Calculated properties

formula  symmetry  case  method  remark  result
A15 CoV<sub>3</sub>  -  Pb<sub>V</sub> center, 1-in-24 replacement  DFT-r2SCAN  -  lattice constant a 4.652 Å; mean distance from the doped site to its 14 nearest neighbours 2.779 Å; change in volume per atom 2.374 %
A15 PdV<sub>3</sub>  Pm-3n, No. 223  Pt<sub>V</sub> center, 1-in-24 replacement  HISS  doubtful: the cells may differ in a second way, such as a distortion that only some of them made, so their differences needn't come from the stated change  density of states within about 0.4 eV of the Fermi level 0.578 states/eV per atom